| Compound | Symmetry | Functional | Mean electron effective mass [m_e] |
|---|---|---|---|
| Cs₂TiTeSe₂ | Cmcm, no. 63 | r2SCAN+rVV10 | 0.96 |
| KAuC₂ | P4/mmm, no. 123 | r2SCAN | 0.42 |
| Y₂TeO₆ | P2₁/c, no. 14 | r2SCAN | 0.82 |
| Cs₃Ba₂USe₆ | C2/m, no. 12 | r2SCAN+rVV10 | 8.20 |
| C₁₅H₁₈Cl₂O₃ | P1̄, no. 2 | r2SCAN+rVV10 | 4.00 |
| PbCrPaO₆ | P312, no. 149 | r2SCAN | 1.40 |
| Cs₂KMoCl₆ | Fm3̄m, no. 225 | r2SCAN+U+rVV10 | 1.40 |
| CsMgVI₆ | C2, no. 5 | r2SCAN+U+rVV10 | 5.00 |
| Ba₂MgAs₂ | P2₁/c, no. 14 | r2SCAN+rVV10 | 1.10 |
| LiBaAgS2 | Cmme | r2SCAN | 0.42 |
| DyP5 | P21/m | r2SCAN | 0.49 |
| zinc indate | Pnma, no. 62 | r2SCAN | 0.24 |